Simulation summary

Crystal, Symmetry, Case, Theory, Result
DyAgSe2, P212121, "(001) surface, ending in Se over DyAg, Se and Se", DFT-r2SCAN, outward displacement of the outermost Se atoms relative to the slab centre 0.08 Å
WC-type MoN, P-6m2, "(0001) surface, ending in half a plane of N over Mo", DFT-r2SCAN, outward displacement of the outermost N atoms relative to the slab centre -0.29 Å
Fr2KI3, P-3m1, -, r2SCAN+rVV10, V/N 53.6 Å^3/atom
Ba3InO(100), Pm-3m, half a plane of Ba2O termination above BaIn, r2SCAN+rVV10, vacuum work function 2.08 eV